First-principles data

At the hybrid DFT (HSE06) level, Ag1 F3 Li2 in No. 164 (P = 1.5 GPa) shows a volume of 10.0 Å³/atom.
According to DFT (PBEsol), PdCoAuIn in Pmmm has an energy of formation of -0.09 eV/atom.
According to DFT (PBEsol), In1 Mn1 Y1 in No. 12 has an energy of formation of -0.17 eV/atom.
According to PBEsol+SOC, Sn5Ge10Pb in P3m1 (+2% biaxial strain in the (0001) plane) has a density of states within about 0.4 eV of the Fermi level of 0.140 states/eV per atom.
According to DFT (PBEsol), Co1 Cu1 Rh1 Ta1 in No. 216 has a bulk modulus of 246 GPa.
At the DFT (r2SCAN) level, Pb4 S1 Te3 in No. 166 (+3% (0001) biaxial strain) shows a volume of 33.5 Å³/atom.
At the DFT (PBEsol) level, Zr8Ir5RhPd2 in Cm (on the lattice of Zr8Ir5RhCo2) shows a density of states within about 0.4 eV of the Fermi level of 0.666 states/eV per atom.
At the HSE06+D3(BJ) level, C8H6S2 in No. 14 (under +1.2% shear between [001] and [010]) shows a theoretical band gap of 3.42 eV.